- amorphous Sn5Se95: r2SCAN with HSE06's shift (remark: a learned potential made the glass) n(1550 nm) 2.759
- amorphous Ta46Ti44Ni10: r²SCAN (remark: a learned potential made the glass) mass per unit volume 10.69 g/cc, CN_avg 12.4, average bond distance 2.904 angstrom, ΔE_f 0.0738 eV per atom